First-principles data

Measurements on CdGeAs2 (I-42d) find a formation enthalpy of -64.8 kJ/mol. We ran r²SCAN on chalcopyrite cadmium germanium arsenide and found that its formation energy from the elements is -0.2 eV/atom.
When SnGeO3 [R-3] is calculated with rVV10, the formation energy from the elements is -1.6 eV/atom.
We ran TM on MgScZr [I4mm] (remark: doubtful: it includes the strain energy of another functional's geometry) and found that its formation energy from the elements is 0.0 eV/atom.
We ran MS-B86bl on BaCuGaSi2 [I-4m2] and found that its formation energy from the elements is -0.2 eV/atom.
When La2RhPd [Amm2] is calculated with r2SCAN+D3(BJ), the formation energy from the elements is -0.8 eV/atom.
We ran HSE06 on Cd3Te2Se [Cm] and found that its formation energy from the elements is -0.6 eV/atom.
When Cu2Au2Ag [C2/c] is calculated with BEEF-vdW, the formation energy from the elements is 0.0 eV/atom.
When HfVI6 [P-31m] is calculated with PET-OMat-S+D3(BJ) (machine-learned potential) (remark: not the ground state), the formation energy from the elements is -1.1 eV/atom.
When BaSrGe4As4 [P2/m] is calculated with vdW-DF3-opt1, the formation energy from the elements is -0.5 eV/atom.
As measured, CuGaTe2 (I-42d) has a formation enthalpy of -168.2 kJ/mol. When copper gallium telluride [R-3m] is calculated with r2SCAN+D4, the formation energy from the elements is -0.1 eV/atom.
When delafossite CuAlO2 [R-3m] is calculated with RPA@r2SCAN, the formation energy from the elements is -2.4 eV/atom.
When Ti2AlC [R-3m] is calculated with HSE06, the formation energy from the elements is -0.8 eV/atom.
When Sc8Zr2LiZn [I4/mmm] is calculated with GGA-PBEsol, the formation energy from the elements is 0.0 eV/atom.
We ran AM05 on AgInSn [P6_3mc] and found that its formation energy from the elements is 0.0 eV/atom.
We ran r²SCAN on KRbCa2AsSb [P4mm] and found that its formation energy from the elements is -1.0 eV/atom.
We ran GGA-PBEsol on Nb3Mo3Al2 [Pmm2] and found that its formation energy from the elements is -0.2 eV/atom.
When Mg3Zn3S4Te2 [P3m1] is calculated with MACE-MPA-0 (machine-learned potential), the formation energy from the elements is -0.8 eV/atom.
When Ca3GeO5 [P-43m] is calculated with r2SCAN+rVV10, the formation energy from the elements is -2.8 eV/atom.
When Pd2AgSn2 [P-3m1] is calculated with r2SCAN+SOC, the formation energy from the elements is -0.4 eV/atom.
When Zr2RuGe [P2_1/m] is calculated with r²SCAN, the formation energy from the elements is -0.7 eV/atom.
When ScRhAg2 [I4/mmm] is calculated with PET-OMat-S (machine-learned potential), the formation energy from the elements is -0.4 eV/atom.
We ran GGA-PBEsol on Cu3TiS2Te2 [Cmm2] and found that its formation energy from the elements is -0.5 eV/atom.
When ScZrTi2P2 [I4mm] is calculated with r2SCAN-L, the formation energy from the elements is -1.2 eV/atom.
We ran GGA-PBEsol on In2Al2PSb3 [R3m] and found that its formation energy from the elements is -0.1 eV/atom.